{"compound": "low-density a-InGaZnO4 model with ρ = 4.75 g·cm⁻³", "system": "In atom (bonded to 5 O and 1 H; to 5 O without the defect; 2.04 Å from the defect) at an O vacancy holding one H (charge +1; as H on metal; the missing O was bonded to 2 In, 1 Ga and 1 Zn; nearest metals Ga at 2.0 Å, In at 2.0 Å, In at 2.5 Å, Zn at 2.8 Å and Zn at 3.5 Å)", "method": "LAK on r2SCAN geometries", "remark": "such values missed their lab check, which had only other elements; a learned potential made the glass", "nuclear quadrupole interaction constant C_Q(¹¹⁵In) [MHz]": 327}